DFT results

formula	case	functional	remark	principal component of the ¹⁰³Rh A tensor smallest in absolute value [MHz]	principal component of the ¹⁰³Rh A tensor intermediate in absolute value [MHz]	principal component of the ¹⁰³Rh A tensor largest in absolute value [MHz]	core-polarization contribution to the ¹⁰³Rh Fermi-contact hyperfine term [MHz]
sapphire (alumina)	Rh$_\text{Al}$ center, charge -3, spin 1/2, about C1 symmetry, nucleus: Rh with 3 O at 2.05 to 2.12 Å and 1 Al at 2.29 Å, part of the defect and with the most spin	HSE	transition-metal guests' couplings missed their lab check; this charge is never the stable one; the orbital term is left out, and may be large	45.2	66.3	129	15.2